* Ta₅As₄ (No. 87): PBEsol + spin-orbit coupling electron-phonon resistivity at 300 K 54.0 uOhm cm
* Ti₂ZnGa₃ (No. 65): r²SCAN electron-phonon resistivity at 300 K 15.0 uOhm cm
* YScIn₆ (No. 123): r²SCAN electron-phonon resistivity at 300 K 15.0 uOhm cm
* CaAu₅ (No. 216): PBEsol + spin-orbit coupling electron-phonon resistivity at 300 K 30.0 uOhm cm
* Ti4CN (P21/c): r²SCAN electron-phonon resistivity at 300 K 30.0 uOhm cm
* SmPtP (No. 187): r²SCAN electron-phonon resistivity at 300 K 36.0 uOhm cm
* B2 DyMg: r²SCAN electron-phonon resistivity at 300 K 43.0 uOhm cm
* HfZrC₂ (No. 166): r²SCAN electron-phonon resistivity at 300 K 15.0 uOhm cm
* Sc₂MgIr₄In (No. 123): r²SCAN electron-phonon resistivity at 300 K 5.7 uOhm cm
* Y₃Mg₃Pt₂Cu (No. 189): PBEsol + spin-orbit coupling electron-phonon resistivity at 300 K 44.0 uOhm cm
* Zr₂Ni₂₁B₆ (No. 225): r²SCAN electron-phonon resistivity at 300 K 27.0 uOhm cm
* C15 SrPt₂: r²SCAN electron-phonon resistivity at 300 K 26.0 uOhm cm
* CrCoGe (P63/mmc): PBEsol electron-phonon resistivity at 300 K 48.0 uOhm cm
* MgCu₄In (No. 216): r²SCAN electron-phonon resistivity at 300 K 9.0 uOhm cm
* Ta₄Nb₄Ru (No. 139): PBEsol + spin-orbit coupling electron-phonon resistivity at 300 K 22.0 uOhm cm
* YAu₂ (No. 139): PBEsol + spin-orbit coupling electron-phonon resistivity at 300 K 12.0 uOhm cm